DFT results

Crystal & Symmetry & Case & Theory & Remark & Energy relative to the P3m1 ordering with 20% unlike pairs [meV per atom] \\
\hline
Mg$_{2}$CdZnS$_{4}$ & P3m1, No. 156 & P3m1 order with 30% unlike pairs & SCAN+rVV10 & doubtful: it includes the strain energy of another functional's geometry & 1.537 \\